Within HSE06, La on the Hf site neighboring F on the O site in HfO₄Zr in Pc (polar orthorhombic phase, Hf and Zr in alternate (001) planes, charge +1, spin 1/2, on the O site with 1 Hf and 2 Zr at a mean 2.11 Å, about C1 symmetry, nucleus: Zr with 7 O at 2.02 to 2.29 Å, 4.02 Å from the atom with the most spin) (remark: a lower, rearranged state exists) is found to have a f component of the site's PAW-sphere spin magnetisation of 0.001 electrons.
Within r²SCAN, AlTi in P4/mmm (L1₀ structure, [100] tensile loading, all other stress components relaxed) (remark: run without spin, though a magnetic state lies lower at the highest stress) is found to have a length of the most stretched Ti–Ti bond at 12.5% tensile strain of 2.973 angstrom.
A C atom (in C5HF6O2, which has no bond to the surface; bonded to H and 2 C) of reacted hexafluoroacetylacetone (enol) (split into C5HF6O2 (with no bond to the surface) and H (on O)) on GaN(0001), with OH on three in four of the top Ga atoms and H2O on the rest (coverage 0.95 per nm²) was studied in HSE06 ΔSCF on r²SCAN+rVV10 geometries (remark: not checked against measurements; the slab has an unscreened polarization field; the surface is metastable, as it has a lower form; other products may be lower), where its C 1s binding energy shift vs. C bound to H and 2 C in gaseous hexafluoroacetylacetone equals -2.37 eV.
Within LAK on r²SCAN geometries, an O atom (bonded to 3 Ga; 2.64 Å from the defect) at an O vacancy holding one H (charge +1; as H on metal; the missing O was bonded to 2 Ga and 1 Zn; nearest metals Ga at 1.7 Å, Zn at 2.0 Å, Ga at 2.5 Å, Ga at 2.8 Å and Ga at 3.2 Å) in amorphous gallium-zinc oxide (5:1 Ga:Zn) (remark: such values missed their lab check; a learned potential made the glass) is found to have a C_Q (e²qQ/h) of ¹⁷O of 5.83 MHz.
Within HSE06, Ti on the Al site in rhombohedral AlLaO₃ in R3̄c (total spin moment of 0 μB in the +1 charge state and 1 μB in the 0 charge state) (remark: such values missed their lab check) is found to have a lattice relaxation energy in charge state +1, starting from the relaxed structure of charge state 0 of 1.04 eV, a SHR in charge state +1, from the geometry of charge state 0 of 22, a ħω_eff, charge state q = +1, along the +1/0 configuration coordinate of 41 meV, a lattice relaxation energy in charge state 0, starting from the relaxed structure of charge state +1 of 1.03 eV, a SHR in charge state 0, from the geometry of charge state +1 of 22 and a ħω_eff, charge state q = 0, along the +1/0 configuration coordinate of 41 meV.
Within rev-vdW-DF2//r²SCAN+rVV10, the etch step (*Si)SiF3 + Cl(g) → *Si• + SiClF3(g) (Cl• breaking the last Si-Si back bond; once the site has reacted with 2 F2) on Si(111), with one F on each top Si atom (1.15 nm² cell) (remark: not checked against measurements; an adsorbed atom starts beneath the surface; without the halogen atom's spin-orbit coupling) is found to have an E_ads before reaction (negative = bound) of -0.17 eV and a net reaction energy including product desorption, relative to the separated reactants of -2.82 eV.
An O atom (bonded to 3 In; 2.47 Å from the defect) at an O vacancy (charge 0; the missing O was bonded to 3 In and 1 Ga; nearest metals In at 1.5 Å, Ga at 1.8 Å, In at 2.3 Å, In at 2.4 Å and Zn at 3.0 Å) in amorphous phase of In-Ga-Zn-O with 3:1:2 cation stoichiometry was studied in r²SCAN (remark: not checked against measurements; a learned potential made the glass; it may ionize in a larger cell; with the core hole its sign may differ), where its initial-state O 1s core-level binding energy shift relative to the O average in the defect-free film equals -0.12 eV and its ΔEB(O 1s, initial state) with respect to the same site in the defect-free cell equals 0.24 eV.
gaseous SbMe2(tBu)⁺ (doublet, cation of: (tert-butyl)dimethylantimony) was studied in ωB97X-D3(BJ), where its zero-point energy correction equals 5.306 eV.
The recoil ejection of HfBr from the surface of initially bare amorphous HfO2, then modified (O replaced by 2 Br: 2.5 per nm²) (kick along the outward normal to the group HfBr as a whole with ligands that it shared with its neighbours, which has 3 Hf-O, 3 Hf-Br and 1 Br-Hf bonds to the surface and whose Hf lies 1.62 Å below the highest atom, 1.19 nm² cell at 0 K, one trajectory after a recoil of 20.29 eV) was studied in r²SCAN molecular dynamics (remark: a learned potential made the glass), where its ejection angle from the surface normal as the HfBr₄ clears the surface equals 13 °, its in-plane translational energy of HfBr₄ on leaving the surface equals 0.15 eV, its rovibrational kinetic energy of HfBr₄ as it clears the surface equals 3.26 eV, its lattice kinetic energy as the departing HfBr₄ clears the slab equals 2.05 eV and its greatest atomic displacement in the substrate at the instant the recoiling HfBr₄ escapes equals 2.48 angstrom.
the binding equilibrium C₆H₆NO₆³⁻ + [Cu(H₂O)₆]²⁺ ⇄ [Cu(C₆H₆NO₆)(H₂O)₂]⁻ + 4 H₂O (aqueous) (ligand, in any protonation state: nitrilotriacetate) was studied in r²SCAN-D4/SMD//B3LYP-D4 with no outer waters (remark: the same calculation in ωB97M-V/SMD missed its lab check; the method's mean absolute error on like measurements is 10.1 log units), where its common logarithm of the equilibrium binding constant at 25 °C equals 36.5.
perovskite SrHfO₃:Sn (4 Sn_Hf per 8 f.u.) (one special quasirandom structure, stress-free, space group P1̄) was studied in r²SCAN+rVV10 (remark: not checked against measurements), where its maximum deviation of oxygen from its ideal crystallographic position equals 0.41 angstrom.
the reaction SiCl4* → SiCl3* + Cl* on Ru/Si-terminated CsCl-type RuSi(110) precovered with 6.2 CO per nm² (0.97 nm² cell) was studied in harmonic transition-state theory on r²SCAN+rVV10//rev-vdW-DF2 (remark: the same calculation in rev-vdW-DF2 missed its lab check on clean surfaces' barriers; may be too fast, as any rise to the separated fragments isn't counted; DFT didn't follow the whole path), where its log10 of the forward rate constant in s⁻¹ at 200 °C equals -1.3, its log10 of the forward rate constant in s⁻¹ at 300 °C equals 1.0, its log10 of the forward rate constant in s⁻¹ at 400 °C equals 2.6 and its common logarithm of the reaction probability per surface collision from the gas phase at 300 °C, layer blocking not included equals -9.7.